DFT results

HfTe2 (P-3m1), nanosheet, 2 layers thick; LDA; workfunction 4.97 eV
Nb6AlGa (Pm-3), neutral vacancy on the aluminum sublattice (V_Al), 32-atom supercell, elemental reference states; r2SCAN+rVV10+SOC (remark: doubtful: it includes the strain energy of another functional's geometry); formation energy E_f 4.24 eV
Ba2SrTi3O9 (P4mm), neutral O vacancy (site 5 of 6), 30-atom cell, from the pure elements; vdW-DF-C09 (remark: doubtful: it includes the strain energy of another functional's geometry); formation energy E_f 6.25 eV
cubic BaTiO3 (Pm-3m); r2SCAN; highest zone-center phonon frequency of the computed cell 748.8 1/cm
Ta2NbGe6(001) (C222), 20.4 Å thick; PBEsol; workfunction 4.47 eV
AlB2-type YB2(11-20) (P6/mmm), 11.5 Å thick; PET-OMat-S (machine-learned potential); E_surf 1.88 J m-2
W3Ag (Pm-3m), neutral W-on-Ag antisite, 32-atom cell, W-rich; PBEsol; formation energy E_f 2.20 eV
WS2, bromine-on-sulfur substitution (Br_S) in a sheet, 1 out of 24; PBE (remark: doubtful: the moment doesn't fit the electron count, so bands are partly filled on this k-mesh); computed maximum gap around the Fermi energy 1.655 eV; computed highest occupied to lowest unoccupied eigenvalue gap 0.000 eV
Cd3SeTe2(11-20) (P3m1), 4.6 Å thick; revPBE+D3; IP 5.39 eV
CdZn3S3Se (R3m), bismuth-on-cadmium substitution (Bi_Cd), 1 out of 4; PBEsol; ΔE_sub 2.44 eV
HfZrC(100) (Pmn21), 10.0 Å thick; r2SCAN; average DOS within approximately ±0.2 eV of the Fermi level 0.626 states/eV per atom
Na3SbSeS3 (R3m); r2SCAN; mean high-frequency relative permittivity 4.545; mean long-wavelength refractive index 2.132
ZrTiPt2Si4 (Pm), gold-on-platinum substitution (Au_Pt) (site 1 of 2), 12.5% Au substitution; r2SCAN; average DOS within approximately ±0.4 eV of the Fermi level 0.389 states/eV per atom
Mg2SSe (R3m), (11-20) surface, 6.1 Å film; LDA; computed E_gap 2.70 eV
hexagonal MnFeP; revTPSS; magnetic moment 1.43 μ_B/atom
W2S3Se (Cm), nanosheet, 2 layers thick; HSE06@PBE; computed E_gap 1.68 eV
TiSnS3Se (P3m1); r2SCAN+D3(BJ); length of lattice vector a 3.576 Å; unit cell dimension c 11.94 Å
C14 ZrAl2 (P63/mmc), neutral Zr vacancy, 36-atom cell, Al-rich; LAK (remark: doubtful: it includes the strain energy of another functional's geometry); formation energy E_f 1.25 eV
Sn2Pt2S3Se5 (Pm), nanosheet, 2 layers thick; r2SCAN+rVV10 (remark: doubtful); CBM depth below vacuum 4.90 eV
CuO (P42/mmc); PBE; length of lattice vector a 2.943 Å; unit cell dimension c 5.160 Å
GeBi2Te4, Br substituting for Te (next to 6 Bi) in a sheet, under +3% of biaxial strain in its plane, 25% Br; PBE (remark: doubtful); workfunction 3.87 eV
Mg4ZnO5 (Immm); rigid-ion Morse (force field); wavenumber of the lowest-lying optical phonon at the Brillouin zone centre (negative if imaginary) 158.8 1/cm
KNaAlGaTe4 (I222); rev-vdW-DF2; reciprocal of the direction-averaged inverse hole effective mass 0.543 m0; E_mix (ref. KNaAl2Te4 and KNaGa2Te4, both I422) 1.049 meV/atom
CoAu3Cu2Sn6(10-10) (P-3m1), 3.6 Å thick; vdW-DF-cx; average DOS within approximately ±0.2 eV of the Fermi level 0.678 states/eV per atom